wz-AlN:Sr,Ti with 8.33% Sr and 8.33% Ti as percentages of all cation sites, zero pressure, one Al₄₀Sr₄Ti₄N₄₈ SQS by PBEsol (remark: the same calculation in HSE06 missed its lab check) => calculated E_gap (counting any defect levels) 1.62 eV
polar orthorhombic (Pca21) Hf0.5Zr0.5O2 with B on 6.25% of the cation sites and compensating vacancies on 1.56% of the O sites, stress-free, one quasi-random Hf15Zr15B2O63 cell by HSE06 (remark: not checked against measurements) => calculated E_gap (counting any defect levels) 5.42 eV
wz-GaN:Mg,Ti with 12.5% Mg and 12.5% Ti as percentages of all cation sites, stress-free, single Ga₃₆Mg₆Ti₆N₄₈ special quasirandom structure, collective polarization reversal through the hexagonal-BN-like intermediate by HSE06 on r²SCAN+rVV10 geometries => calculated E_gap (at the transition state) 2.59 eV
Ga-substituted m-phase Hf₀.₅Zr₀.₅O₂ (P21/c) with a Ga cation fraction of 6.25% and a compensating O-vacancy fraction of 1.56%, epitaxial constraint: polar phase (111), biaxial strain +2%, orientation of lowest energy for this phase, 1 SQS, Hf₁₅Zr₁₅Ga₂O₆₃ by r2SCAN (remark: not checked against measurements) => calculated E_gap (counting any defect levels) 4.25 eV